Simulation summary

| crystal | symmetry | system | theory | remark | result |
|---|---|---|---|---|---|
| gas-phase dissociation GeH2(NHMe2) → GeH(NHMe2) + H | - | - | CCSD(T)//ωB97X-D3(BJ) | not checked against measurements | BDE at 0 K 3.06 eV |
| the gas-phase dissociation Si(nBu)F2 → Si(nBu)F + F | - | - | B2GP-PLYP-D3(BJ)//ωB97X-D3(BJ) | not checked against measurements | BDE at 0 K 5.22 eV |
| the reaction BN* → B* + N* on Mo(110) | - | - | harmonic transition-state theory on RPBE//rev-vdW-DF2 | - | log10 k_f(200 °C) in s⁻¹ -0.3; log10 k_f(300 °C) in s⁻¹ 2.0; log10 k_f(400 °C) in s⁻¹ 3.7; log10 of the backward rate constant in site⁻¹ s⁻¹ at 300 °C and unit coverages 5.0 |
| aqueous cleavage of the Si-O bond of Si(CH2Cl)(OH)2-OSiH3 (a cluster model of a low-k film or a silane's monolayer) by water | - | neat H₂O, associative path, 3 added explicit H₂O | LC-ωPBE-D3(BJ)/SMD//B3LYP-D4 | this method missed its lab check | Δ‡G at 25 °C (greatest increase from the reactants or any preceding local minimum) 92.8 kJ mol⁻¹; log10 of the per-bond transition state theory rate in s⁻¹ at 25 °C in pure H2O -3.5 |
| (Zn, Nb) co-doped layered hexagonal GaN with 8.33% Zn and 4.17% Nb on the cation sites, layers held flat | - | no applied stress, one SQS realization with cell contents Ga42Zn4Nb2N48 | PBEsol | not checked against measurements | ΔE vs. wurtzite (B4) 391.7 meV per formula unit |
| gaseous IrBr | - | name: iridium monobromide | CCSD(T)//ωB97X-D3(BJ) | not checked against measurements | vertical ionisation energy (VIE) 8.75 eV; adiabatic ionisation energy 8.81 eV |
| Nb | Im-3m | Ga migration by the vacancy mechanism, path: the lowest for long-range travel, on Nb's site, paired with a vacancy of Nb | PBEsol | an unconfirmed saddle | migration energy barrier 0.60 eV |
| CHCHCHCCH* → CHCHCH* + CHC* on Si-terminated TaSi2(10-12) | - | - | r2SCAN+rVV10//rev-vdW-DF2 | the same calculation in rev-vdW-DF2 missed its lab check | activation energy from the adsorbed reactant 1.35 eV |
| amorphous gallium-zinc oxide (1:5 Ga:Zn) | - | O atom (neighbours Ga at 1.82 Å (which has 4 O), Ga at 1.92 Å (4 O), Zn at 2.08 Å (4 O), Zn at 2.30 Å (3 O); 2.85 Å from the defect) at interstitial H (charge -1; as H on metal; nearest metals Zn at 1.6 Å, Zn at 2.7 Å, Zn at 2.8 Å, Zn at 3.0 Å and Zn at 3.2 Å) | r2SCAN | such values missed their lab check; a learned potential made the glass; usually not the lowest form at this charge; includes a lasting rearrangement of the glass | ¹⁷O C_Q 1.54 MHz; quadrupole asymmetry parameter η 0.37 |
| amorphous oxide with a metal composition of In:Ga:Zn = 5:1:6 | - | Zn atom (neighbours O at 1.94, 1.95 and 2.06 Å; nearest metal Zn at 2.85 Å; 1.8 Å from the defect) at an O vacancy (charge +1; the missing O was bonded to 1 In, 1 Ga and 2 Zn; nearest metals Ga at 1.7 Å, Zn at 1.8 Å, Zn at 2.0 Å, In at 2.6 Å and Zn at 3.3 Å) | HSE06 on r2SCAN geometries | not checked against measurements; a learned potential made the glass; the isotropic part lacks core polarization; this form is never the stable one in HSE06 | contact hyperfine coupling to the Zn-67 nucleus 117 MHz; smallest-magnitude principal component of the zinc-67 hyperfine interaction 108 MHz; ⁶⁷Zn hyperfine tensor eigenvalue of second-largest magnitude 110 MHz; principal ⁶⁷Zn hyperfine coupling constant of largest magnitude 132 MHz |
| α-cristobalite SiO2(101) with 4.9 × 10¹⁴ F atoms per cm² | - | etch step (*O)2SiF2 + H(g) → (*O)SiHF2 + *O• (H• breaking the Si-O back bond, from the Si side; once the site has reacted with 1 HF), 1.63 nm² surface cell | HSE06-D3(BJ)//r2SCAN+rVV10 with a CCSD(T) cluster correction | this method missed its lab check on barriers; semilocal DFT tends to lower or remove radicals' barriers | intrinsic activation energy (relative to the adsorbed reactant) 2.91 eV; transition-state energy relative to the separated reactants 2.88 eV; reverse activation barrier relative to an intermediate 0.97 eV; maximum energy climb along the reaction path, from any state to a later one 2.98 eV |
| rutile GeO2 | P42/mnm | Ti on Ge's site | DD-RSH-CAM | a charge may not be stable; this method missed its lab check | upper limit of the stable charge-state range 2 e |
| amorphous oxide with a metal composition of In:Ga:Zn = 2:1:1 | - | Ga atom (bonded to 4 O at 1.82 to 1.88 Å), sample 3, generated by quenching, no defect introduced | r2SCAN with semicore states | such values missed their lab check; a learned potential made the glass | gallium-71 quadrupolar coupling C_Q 19.4 MHz |
| atomic fluorine adsorbed on the GaN(10-10) surface with one OH on each topmost Ga atom and one H on each topmost N atom | - | θ = 1.01 nm⁻² | r2SCAN+rVV10 | a bond of the surface opens | minimum F-Ga distance between adsorbate F and surface Ga 1.83 Å |
| gas-phase reaction Mg(Me-amd)2 + H2O → Mg(OH)(Me-amd) + HMe-amd | - | Me-amd: N,N'-dimethylacetamidinato | ωB97M(2)//PBE0-D3(BJ) | not checked against measurements | ΔrH(298 K) 50.2 kJ mol⁻¹ |
| ZB InP | - | vacant In site (Va_{In}), charge -1, spin 1, about C2v symmetry, nucleus: In with 4 P at 2.56 Å, 4.8 Å from the atom with the most spin, mean of 6 alike | PBEsol on HSE06 geometries | a lower, rearranged state exists; the ground state is unsure; the isotropic part lacks core polarization | A_iso(¹¹⁵In) -7.51 MHz; axial component of the ¹¹⁵In hyperfine tensor, (A∥ − a_iso)/2 -0.18 MHz |
| single K atom on free-standing ML 1H-MoTe2 with one empty Te column | - | - | r2SCAN+rVV10 | this method missed its lab check | −ΔE_ads at the most stable site, relative to the free atom 2.49 eV; formation energy at the most stable site, referenced to bulk K -1.57 eV; most favourable site energy, adatom on the perfect sheet taken as zero -0.98 eV |
| 3-layer stack of GaS in AbbA BccB CbbC stacking | - | bottom-up stacking notation, uppercase anions | LDA | not checked against measurements | a (constrained to the monolayer lattice constant a_ML) 3.532 Å; electrostatic potential of the top vacuum region relative to the bottom one -23.9 mV; P_2D (out of plane, positive upward) -0.212 pC/m |
| BN | F-43m | Zn on B's site, charge +1, 2 unpaired electrons, no free-carrier scattering, 1e20 defects/cm³ | HSE06 (partly with r2SCAN force constants) + T-matrix and Boltzmann transport | the same calculation in r2SCAN missed its lab check on dopants that give free carriers; the defect's scattering is probably a little low; leaves out scattering by the defect's spin or reorientation; rough, as its spin state depends on the k-points | k_L (T = 200 K) 479 W/m·K; k_L (T = 400 K) 295 W/m·K; k_L (T = 600 K) 257 W/m·K |
| wz-AlN with a cation-site Lu concentration of 8.33% | - | (0001)-oriented film at +1% biaxial strain, single Al44Lu4N48 special quasirandom structure | r2SCAN+rVV10 | - | average Bader charge per Al atom 2.50 e; average Bader charge per Lu atom 1.94 e; average Bader charge per N atom -2.45 e |
| clean (0001) facet of Ru | - | reaction Ru(tmm)(CO)3 → C7H5O3Ru* + H* (by C-H scission; Ru(tmm)(CO)3 = tricarbonyl(trimethylenemethane)ruthenium) at a full inhibitor layer of acetic acid (bound by AcOH → C2H3O2* + ½ H2; 7.6 per nm²), 1.57 nm² surface unit cell, gas-phase pressure of 10 Pa | transition-state theory on r2SCAN+rVV10 | not checked against measurements; from a constrained structure, not a true saddle; the inhibitors move aside, over an unknown barrier; with estimated vibrations | log10 of the prefactor of the reaction from the adsorbed state in s⁻¹ at 250 °C 12.5; log10 of the first-order rate constant for reaction of the adsorbed species, in s⁻¹, at 250 °C -39.0 |
| c-Si | - | B interstitial defect (B_{i}), C3v-symmetric defect, net charge +1 | PBEsol at r2SCAN's lattice | - | shortest B–Si bond length at the defect (64-site supercell, single k-point) 2.043 Å |
| gas-phase ion-pair formation e⁻ + Me2S → CH3SCH2⁺ + H⁻ + e⁻ | - | parent molecule: dimethyl sulfide | B2GP-PLYP-D3(BJ)//ωB97X-D3(BJ) | not checked against measurements | 0 K thermochemical limit for the reaction 10.33 eV |
| Y-doped polar orthorhombic (Pca2_1) HfO2 with Y on 6.25% of cation sites, compensating vacancies on 1.56% and uncompensated vacancies on 3.12% of the O sites | - | zero stress, single Hf30Y2O61 SQS cell, homogeneous polarization switching with polar and spacer layers interchanged | r2SCAN+rVV10 | not checked against measurements; an electronic state is unsure | energy of the polarization-reversed state with respect to the starting state, for a fixed dopant arrangement 18.2 meV per formula unit |
| free-standing (-111) slab of monoclinic (P21/c) ZrO2 with 2 cation layers | - | double-sided H2O adsorption, 4 per side per 44 Å² cell | one-shot HSE06 on r2SCAN+rVV10 orbitals and geometries | not checked against measurements; some molecules are loosely bound and turn easily; sensitive to the arrangement of H | ionisation potential shift relative to the clean slab (measured from the bulk valence band maximum, averaged over the two faces) -1.45 eV |
| H interstitial in amorphous In-Ga-Zn-O (In:Ga:Zn = 10:1:1) | - | E_F at CBM, ½H2 as reference state, 177-atom structure no. 7 | HSE06 | a learned potential made the glass; not checked against measurements; includes a lasting rearrangement of the glass | formation energy of the charge -1 defect at its most stable site as an OH group with two electrons trapped alongside -0.18 eV |
| Rh | Fm-3m | B migration by the interstitial mechanism, at the highest saddle for diffusion in three dimensions, B next to 4 Rh | r2SCAN | rough, from a coarse k-mesh | trace of the relaxation volume tensor 12.3 Å3 |
| a free-standing (100) film of 8 cation layers cut from antipolar orthorhombic (Pbca) Hf0.5Zr0.5O2 | - | indexed on a 10.0 × 5.2 × 5.1 Å cell, Hf and Zr in alternate planes, bare | LDA on r2SCAN+rVV10 geometries | not checked against measurements | γ_surf (mean of both faces) 2.05 J m⁻²; relative energy with the bulk monoclinic (P21/c) phase set to zero 451.4 meV per cation; energy of the parent bulk crystal relative to the bulk monoclinic (P21/c) phase 26.8 meV per cation; absolute value of the vacuum-level discontinuity across the film 0.00 eV |
| β-Si3N4 | - | Ti interstitial defect (Ti_{i}), charge +1, spin 3/2, about S6 symmetry, nucleus: Si with 4 N at 1.71 to 1.76 Å, 2.82 Å from the atom with the most spin, mean of 6 alike | HSE06 | - | Voronoi atomic spin population ρ 0.028 electrons; spin-up minus spin-down p occupation in the atom's PAW sphere 0.004 electrons; d contribution to the site's PAW-sphere spin magnetisation 0.006 electrons |
| cubic SrTiO3 | Pm-3m | Co on Ti's site | HSE06 | - | nearest-neighbor Co-O distance (charge state +3) 1.71 Å; distance of the Co atom from the lattice site, charge +3 0.30 Å; nearest-neighbor Co-O distance (charge state +2) 1.76 Å; distance of the Co atom from the lattice site, charge +2 0.05 Å; nearest-neighbor Co-O distance (charge state +1) 1.75 Å; distance of the Co atom from the lattice site, charge +1 0.00 Å |
| polar orthorhombic (space group No. 29) HfO2 co-substituted with Y (3.12% of cation sites) and Sc (3.12% of cation sites) plus compensating O-site vacancies (1.56% of O sites) | - | no applied stress, one SQS realization with cell contents Hf30YScO63 | PBEsol | not checked against measurements | bulk modulus K (VRH) 215 GPa; G_H 105 GPa |
| cleavage of the Si–Ge bond by aqueous HF2⁻ in the Si(SiH3)2(OH)-GeH3 cluster model of SiGe | - | 3 extra explicit H2O, [etchant] = 1 M, associative pathway | ωB97M-V/C-PCM//B3LYP-D4 | this method missed its lab check; in ωB97M-V/SMD it lies below a neighboring minimum, so is no barrier from that side | Gibbs energy ΔG of transition state 3 (hydrogen transfer step) with respect to infinitely separated reactants at 25 °C 33.4 kJ mol⁻¹ |